Calculated properties

a free-standing (100) film of 6 cation layers cut from polar orthorhombic (Pca21) HfO2, polar axis c, 1×2 cell, bare, doped with 1 Nb for Hf and 1 N for O per 51 Å² cell, dopants in the outermost cation layer by r2SCAN+rVV10 (remark: not checked against measurements; the doped film is only metastable) → shortest interatomic distance between Nb and N 1.89 Å, bond-vector change averaged over bonds far from the dopants 0.01 Å